DFT results

2D NbOClI of NbOI2 type with alternating Cl–I bridge order and metal pairing across Cl (homogeneous polarization reversal with the lattice held fixed) was studied in r2SCAN (remark: not checked against measurements), where its switching barrier equals 22.00 meV per 8-atom cell.
1L-NbOI2 (NbOI2-type) (biaxial strain ε = +1%, uniform polarization switching, fixed cell) was studied in HSE06 on r2SCAN+rVV10 geometries (remark: not checked against measurements; not at this method's own saddle), where its switching barrier equals 66.19 meV per 8-atom cell.